| formula | space group | case | method | remark | work function [eV] |
|---|---|---|---|---|---|
| monoclinic SnHfZr2Te8 | P2/m, No. 10 | free-standing 2D crystal, 1L | DFT-PBE | - | 4.92 |
| orthorhombic HFeSe2 | Pnma, No. 62 | (100)-oriented surface, 17.9 Å thin film | DFT-PBE | doubtful | 4.82 |
| tetragonal V3Ta2CN4 | I4/mmm, No. 139 | (110)-oriented surface, 8.4 Å thin film | DFT-PBE | - | 3.17 |
| YPb3 | Pm-3m | (111) surface, 11.3 Å film | DFT-r2SCAN | - | 3.72 |
| trigonal Nb2TiCN2 | P-3m1, No. 164 | (10-10)-oriented surface, 10.7 Å thin film | DFT (LDA) | - | 4.34 |
| NiSb2 | Pnnm | (010) surface, 6.3 Å film | r²SCAN+rVV10 | - | 4.52 |
| orthorhombic CrTiO4 | Cmmm, No. 65 | (010)-oriented surface, 6.5 Å thin film | DFT-PBE | - | 6.03 |
| Ti5CN4 | Immm | (010) surface, 4.3 Å film | DFT-PBE | - | 2.74 |
| orthorhombic GaZrSrSb | Amm2, No. 38 | (010)-oriented surface, 4.2 Å thin film | DFT-PBE | - | 3.84 |
| rocksalt manganese monoxide | Fm-3m, No. 225 | (001)-oriented surface, 10.8 Å thin film | PBE+U | not the ground state; doubtful | 2.99 |
| Ni2ZnGa | P4/mmm | (110) surface, 8.1 Å film | DFT-PBEsol | - | 4.82 |
| hexagonal CrMo3N4 | P-6m2, No. 187 | (11-20)-oriented surface, 4.2 Å thin film | DFT (LDA) | doubtful | 4.56 |
| LiAg2 | - | (001) film, about 14 Å thick ({0001} on the underlying hexagonal axes), with Cu for the outermost Ag | DFT-PBE | - | 3.47 |
| FeCo2 | - | (0001) film, about 12 Å thick ({111} on the underlying cubic axes) | PW91 | - | 4.87 |
| CrB-type NiZr | - | (110)-oriented surface, 9.4 Å thin film | PW91 | - | 2.30 |
| orthorhombic ordered Zr0.5Ti0.5Ge | Amm2, No. 38 | (010)-oriented surface, 7.7 Å thin film | DFT-PBE | - | 3.73 |